Simulation summary

| Crystal | Space group | Theory | Result |
|---|---|---|---|
| Ti$_6$CuBi$_2$ | P$\bar{6}$2m, #189 | r2SCAN meta-GGA | mean Ti Bader volume 13.7 Å^3; mean Cu Bader volume 21.8 Å^3; mean Bi Bader volume 31.9 Å^3 |
| TlPb$_2$NpBr$_8$ | P2/m, #10 | r2SCAN+rVV10 | mean atomic volume 37 Å³/atom |
| NiPdCuAl | F$\bar{4}$3m, #216 | r2SCAN meta-GGA | density of states at the Fermi level 0.50 per eV per atom |
| Rb2Y2HfS6 | C2/m | r2SCAN + spin-orbit coupling | SOC-induced valence-band spin splitting 0.00 meV; valence-band spin-splitting strength α$_v$ 0.00 eV Å; conduction-electron spin splitting 0.00 meV; k-linear conduction-band spin-splitting coefficient 0.00 eV Å |
| PtPS | P2$_1$3, #198 | r2SCAN meta-GGA | main component V$_{zz}$ of the EFG tensor at P 5.70 ×10²¹ V/m²; P quadrupolar asymmetry parameter η$_Q$ 0.00; main component V$_{zz}$ of the EFG tensor at S 6.78 ×10²¹ V/m²; S quadrupolar asymmetry parameter η$_Q$ 0.00; absolute value of eQV_zz/h at the sulfur nucleus 11.4 MHz; highest ν$_{NQR}$(S) 5.69 MHz |
| Zr4SnSe8 | R-3m | r2SCAN+rVV10 | formation energy from the elements -1.4 eV per atom |
| Sr$_2$Ni$_2$In$_3$ | C2/m, #12 | r2SCAN meta-GGA | density of states at the Fermi level 0.47 per eV per atom |
| Ba$_3$NiRu$_2$O$_9$ | P$\bar{3}$m1, #164 | r2SCAN+U | calculated smallest direct band-gap energy E$_g$,dir 1.18 eV |